compound  symmetry  system  functional  remark  result
PtMn3S8  R-3m, #166  -  HSE06  -  calculated band gap energy Eg of the free-standing monolayer 1.20 eV
NiNbS2  P2_1/c, #14  -  r2SCAN+rVV10  -  minimum interatomic separation between neighbouring layers 3.48 angstrom
tricopper silicide  I4/mmm, #139  (001) surface, terminated by half a plane of CuSi, with 2 Cu beneath  r²SCAN  -  outward relaxation of surface Si atoms relative to the slab center -0.32 angstrom; outward relaxation of surface Cu atoms relative to the slab center -0.16 angstrom
WMo3Se8  P-6m2  Se vacancy, site 2h at 1/3 2/3 0.44, in the growth that favours it most  r2SCAN+rVV10 with HSE06 band edges  further charges may be stable  formation energy (charge 0, Fermi level at VBM) 2.06 eV; formation energy (charge -1, Fermi level at VBM) 2.94 eV
Al3GaAs4  P-43m, #215  Eu at the Ga position  r2SCAN with HSE06 band edges  -  zero-phonon transition energy for electron capture by the q = 0 defect 1.02 eV; relaxation energy for electron capture in charge state 0 0.11 eV; free-to-bound emission peak (radiative electron capture, initial q = 0) 0.91 eV; 300 K emission peak width (FWHM) for capture of a CBM electron by the 0 charge state 0.18 eV
Sr2Zn2O2SeS  P3m1  N on Se's site  r2SCAN with HSE06 band edges  further charges may be stable  300 K emission peak width (FWHM) for capture of a CBM electron by the 0 charge state 0.57 eV
Sn2TeSe6  C2/m  F on Se's site, site 4i at 0.17 0 0.09, in the growth that favours it most  r2SCAN+rVV10 with HSE06 band edges  further charges may be stable  formation energy (charge +1, Fermi level at VBM) 0.27 eV; formation energy (charge 0, Fermi level at VBM) 0.86 eV
β-gallium oxide  -  Li interstitial next to S at the O position  HSE06  shallow levels aren't counted  lowest stable net charge 1 e
Ni3Ir2  R-3m  (10-11) surface, ending in Ni over Ni and Ir and, on the other side, ending in Ni over Ir  r²SCAN  -  surface energy γ̄ (mean of top and bottom surfaces) 2.61 J/m^2; mean tensile surface stress averaged over in-plane directions 2.0 N/m
InPtLa  P-62m, #189  neutral vacant Pt site, site 1a at 0 0 0, Pt-rich  r²SCAN  -  formation energy before relaxation 2.56 eV; change in net magnetic moment 0.0 Bohr magnetons
θ-Al45Cr7  -  (100) surface, terminated by 2 Al, with Al and Al beneath and, on the other side, terminated by 2 Al, with 2 Al and 2 Al beneath  r²SCAN  -  surface energy γ̄ (mean of top and bottom surfaces) 1.31 J/m^2; mean tensile surface stress averaged over in-plane directions 1.5 N/m
Y2SiO4S  Pbcm, #57  (010) surface, Y-terminated, with 2 O beneath, from the bulk band edges  r²SCAN  -  conduction band minimum below the vacuum level 1.5 eV
Sn(S1−xTex)2 (x = 0.3705)  P-3m1, #164  random solid solution  r2SCAN+rVV10  -  mixing energy 40.5 meV/atom; enthalpic interaction parameter 0.261 eV per shared site; volumetric mass density 5.16 g/cm3; excess volume over the linear Vegard interpolation between end members 3.6 %
Cd3MgSe4  P-43m, #215  vacant Cd site, in the growth that favours it most  r2SCAN+rVV10 with HSE06 band edges  -  formation energy (charge +4, Fermi level at VBM) 2.25 eV; formation energy (charge +3, Fermi level at VBM) 1.73 eV; formation energy (charge +2, Fermi level at VBM) 1.57 eV; formation energy (charge +1, Fermi level at VBM) 2.48 eV; formation energy (charge 0, Fermi level at VBM) 2.62 eV; formation energy (charge -1, Fermi level at VBM) 2.94 eV
AuYS2  R-3m, #166  vacant Y site, in the growth that favours it most  r2SCAN+rVV10 with HSE06 band edges  further charges may be stable  formation energy (charge +3, Fermi level at VBM) 2.98 eV; formation energy (charge +2, Fermi level at VBM) 3.10 eV; formation energy (charge +1, Fermi level at VBM) 2.45 eV; formation energy (charge 0, Fermi level at VBM) 3.36 eV; formation energy (charge -1, Fermi level at VBM) 4.29 eV; formation energy (charge -2, Fermi level at VBM) 5.08 eV
AgPuF6  R-3  neutral Ag vacancy, Ag-rich  r²SCAN  -  E_f 1.8 eV